First-principles data

We ran transition-state theory on r2SCAN+rVV10 (no better than guessing on published processes) on the initial uptake of tricarbonyl(trimethylenemethane)ruthenium after the inhibitor aniline (100 Pa; a layer with a one-molecule gap in each cell wherever it stays) on Cu2O(100) with 5.6 bridging OH per nm² (a model of copper's native oxide) versus amorphous SiO2 with 4.1 OH per nm² (precursor at 10 Pa) (remark: this method missed its lab check on sticking probabilities; first steps on ideal surfaces, not a film's selectivity; one patch of a glass that a learned potential made; the limits are for a further step that takes 1 s or no time; the reference surface relaxed to a lower form; the slab has a lower form; this approach missed its lab check on selectivity; uptake on oxidised Cu is rough) and found that its lower limit of log10 of the uptake rate on oxidised Cu over that on SiO2 (250 °C) is -8.9, its lower limit of log10 of the uptake rate on oxidised Cu over that on SiO2 (350 °C) is -7.3, its upper limit of log10 of the uptake rate on oxidised Cu over that on SiO2 (250 °C) is -7.4 and its upper limit of log10 of the uptake rate on oxidised Cu over that on SiO2 (350 °C) is -4.0.